DFT results

At the DD-r²SCANH level, Mg2Cd4SeTe5 (space group Pmm2) shows a calculated maximum bandgap in the neighbourhood of the Fermi energy of 2.362 eV and a calculated energy gap between occupied and unoccupied states of 2.362 eV.
According to r²SCAN, the (11-20) surface of RhCo2Ni (space group P3m1) (5.1 Å film) has a work function Φ of 4.4 eV.
At the r²SCAN+D3(BJ) level, the (110) facet of A15 W (15.1 Å film) shows a calculated VBM–CBM gap of 0.0 eV. In the lab, bulk W (β, Pm-3n) shows a band gap of 0 eV (a metal, no gap).
According to PBEsol+DMFT, MgNiP (space group P4/nmm) has a maximum PM-phase persistent d-shell moment of 0.090 μ_B and a largest unscreened (instantaneous) d-shell local moment of 0.949 μ_B.
At the HSE level, a thin film exposing the (010) face of InBi (about 8 Å thick (on the ordered crystal's own axes), with Al for the outermost In) shows a calculated VBM–CBM gap of 0.0 eV.
At the BLYP level, the (100) surface of matlockite-type BaFI (space group P4/nmm) (11.5 Å film) shows an electron affinity χ of 1.3 eV.
According to HSE, Li₆Zn₅Sn (space group No. 71) has a ΔH_f of -0.2 eV/atom.
According to r²SCAN, a neutral iron-site vacancy (V_{Fe}) in Ba₃MgFe₂O₉ (space group No. 164) (30-atom cell, from the pure elements) (remark: doubtful) has an energy of formation of 9.0 eV.